DFT results

[the study of a defect (r2SCAN, against HSE06's band edges)] CaSnTe2 (space group P-3m1), interstitial H: formation energy of the defect with the Fermi level at mid-gap, under growth conditions that favour it = 1.63 eV
[the study of a defect (r2SCAN+rVV10, against HSE06's band edges)] MgBe2Te2Se (space group P3m1), H interstitial defect (H_i): formation energy of the defect with the Fermi level at mid-gap, under growth conditions that favour it = 1.38 eV
[the study of a defect (r2SCAN, against HSE06's band edges, with one trapped carrier's self-interaction removed)] BaSrOTe (space group P4/nmm), Na on Sr's site: formation energy of the defect with the Fermi level at mid-gap, under growth conditions that favour it = 0.48 eV
[the study of a defect (r2SCAN+rVV10, against HSE06's band edges)] Ag2CdSnTe2Se2 (space group Fmm2), H interstitial defect (H_i): formation energy of the defect with the Fermi level at mid-gap, under growth conditions that favour it = 1.36 eV
[the study of a defect (r2SCAN, against HSE06's band edges)] hafnon (hafnium(IV) silicate), Au interstitial defect (Au_i): formation energy of the defect with the Fermi level at mid-gap, under growth conditions that favour it = 7.28 eV, interstitial incorporation energy of gold from its elemental phase, with the Fermi level at the centre of the band gap = 7.28 eV
[the study of a defect (r2SCAN, against HSE06's band edges, with one trapped carrier's self-interaction removed)] chalcopyrite BeGeN2, O dopant on a N site (O_N): formation energy of the defect with the Fermi level at mid-gap, under growth conditions that favour it = 1.68 eV
[the study of a defect (r2SCAN+rVV10, against HSE06's band edges, with one trapped carrier's self-interaction removed)] Mg2SiSe4 (space group Pnma), Li on Mg's site: formation energy of the defect with the Fermi level at mid-gap, under growth conditions that favour it = -0.29 eV
[the study of a defect (r2SCAN+rVV10, against HSE06's band edges)] bismuth magnesium sulfide Bi2MgS4 (space group C2/m), Pb dopant on a Bi site (Pb_Bi): formation energy of the defect with the Fermi level at mid-gap, under growth conditions that favour it = -0.06 eV
[the study of a defect (r2SCAN+rVV10, against HSE06's band edges)] copper mercury aluminum selenide CuHgAlSe3 (space group C222_1), H interstitial defect (H_i): formation energy of the defect with the Fermi level at mid-gap, under growth conditions that favour it = 1.44 eV
[the study of a defect (r2SCAN+rVV10, against HSE06's band edges)] tetragonal silver gallium disulfide, Zn dopant on a Ga site (Zn_Ga): formation energy of the defect with the Fermi level at mid-gap, under growth conditions that favour it = 0.11 eV
[the study of a defect (r2SCAN, against HSE06's band edges, with one trapped carrier's self-interaction removed)] barium titanium tin oxide Ba2TiSnO6 (space group Fm-3m), K dopant on a Ba site (K_Ba): formation energy of the defect with the Fermi level at mid-gap, under growth conditions that favour it = -0.13 eV
[the study of a defect (r2SCAN+rVV10, against HSE06's band edges)] w-boron nitride, C dopant on a N site (C_N): formation energy of the defect with the Fermi level at mid-gap, under growth conditions that favour it = 0.22 eV
[the study of a defect (r2SCAN, against HSE06's band edges)] scheelite-type calcium wolframate, H interstitial defect (H_i): formation energy of the defect with the Fermi level at mid-gap, under growth conditions that favour it = 1.00 eV
[the study of a defect (r2SCAN, against HSE06's band edges)] silver copper tantalum selenide AgCu2TaSe4 (space group P-42m), H interstitial defect (H_i): formation energy of the defect with the Fermi level at mid-gap, under growth conditions that favour it = 2.23 eV
[the study of a defect (r2SCAN, against HSE06's band edges)] KCuHgHfO4 (space group P2/m), Ni dopant on a Cu site (Ni_Cu): formation energy of the defect with the Fermi level at mid-gap, under growth conditions that favour it = 1.43 eV
[the study of a defect (r2SCAN+rVV10, against HSE06's band edges, with one trapped carrier's self-interaction removed)] Cs2CdTe2 (space group Ibam), Li on Cd's site: formation energy of the defect with the Fermi level at mid-gap, under growth conditions that favour it = -0.05 eV
[the study of a defect (r2SCAN, against HSE06's band edges)] K3VO4 (space group Pnma), interstitial H: formation energy of the defect with the Fermi level at mid-gap, under growth conditions that favour it = 0.79 eV
[the study of a defect (r2SCAN, against HSE06's band edges)] LiGe2N3 (space group Cmc21), C on N's site: formation energy of the defect with the Fermi level at mid-gap, under growth conditions that favour it = 3.15 eV
[the study of a defect (r2SCAN, against HSE06's band edges)] indium tin bromide InSnBr3 (space group Pnma), H interstitial defect (H_i): formation energy of the defect with the Fermi level at mid-gap, under growth conditions that favour it = 0.82 eV
[the study of a defect (r2SCAN+rVV10, against HSE06's band edges)] GaB3As4 (space group I-42m), H interstitial defect (H_i): formation energy of the defect with the Fermi level at mid-gap, under growth conditions that favour it = 2.48 eV
[the study of a defect (r2SCAN+rVV10, against HSE06's band edges, with one trapped carrier's self-interaction removed)] gallium thorium iodide Ga2ThI6 (space group P2_1/c), Te dopant on an I site (Te_I): formation energy of the defect with the Fermi level at mid-gap, under growth conditions that favour it = 0.56 eV
[the study of a defect (r2SCAN, against HSE06's band edges)] Hf3GeO8 (space group I-42m), interstitial Cu: formation energy of the defect with the Fermi level at mid-gap, under growth conditions that favour it = 3.72 eV, interstitial incorporation energy of copper from its elemental phase, with the Fermi level at the centre of the band gap = 3.72 eV
[the study of a defect (r2SCAN, against HSE06's band edges)] magnesium zinc oxide MgZnO2 (space group I4_1/amd), Au interstitial defect (Au_i): formation energy of the defect with the Fermi level at mid-gap, under growth conditions that favour it = 7.42 eV, interstitial incorporation energy of gold from its elemental phase, with the Fermi level at the centre of the band gap = 7.42 eV
[the study of a defect (r2SCAN, against HSE06's band edges, with one trapped carrier's self-interaction removed)] strontium yttrium oxide Sr3Y4O9 (space group C2/m), Ca dopant on an Y site (Ca_Y): formation energy of the defect with the Fermi level at mid-gap, under growth conditions that favour it = -0.26 eV
[the study of a defect (r2SCAN, against HSE06's band edges)] TaS2Cl2 (space group Fddd), H interstitial defect (H_i): formation energy of the defect with the Fermi level at mid-gap, under growth conditions that favour it = 1.42 eV
[the study of a defect (r2SCAN, against HSE06's band edges, with one trapped carrier's self-interaction removed)] Sm2Zr2O5SeS (space group I4mm), N dopant on an O site (N_O): formation energy of the defect with the Fermi level at mid-gap, under growth conditions that favour it = 0.56 eV
[the study of a defect (r2SCAN, against HSE06's band edges)] CdIn2SnAs4 (space group I-42m), interstitial H: formation energy of the defect with the Fermi level at mid-gap, under growth conditions that favour it = 1.05 eV
[the study of a defect (r2SCAN+rVV10, against HSE06's band edges)] W3TeS5 (space group Cmc2_1), H interstitial defect (H_i): formation energy of the defect with the Fermi level at mid-gap, under growth conditions that favour it = 1.89 eV
[the study of a defect (r2SCAN+rVV10, against HSE06's band edges)] SnS (stannous sulfide) (space group P2_13), H interstitial defect (H_i): formation energy of the defect with the Fermi level at mid-gap, under growth conditions that favour it = 1.52 eV
[the study of a defect (r2SCAN+rVV10, against HSE06's band edges)] CdAl2GeAs4 (space group I-4), interstitial H: formation energy of the defect with the Fermi level at mid-gap, under growth conditions that favour it = 1.53 eV
[the study of a defect (r2SCAN, against HSE06's band edges)] MgAl2SnN4 (space group Pc), Ni on Sn's site: formation energy of the defect with the Fermi level at mid-gap, under growth conditions that favour it = 3.57 eV
[the study of a defect (r2SCAN+rVV10, against HSE06's band edges)] HfSnS3 (space group Pnma), interstitial H: formation energy of the defect with the Fermi level at mid-gap, under growth conditions that favour it = 1.21 eV, defect formation energy of interstitial hydrogen in the +1 charge state for EF at the top of the valence band = 0.37 eV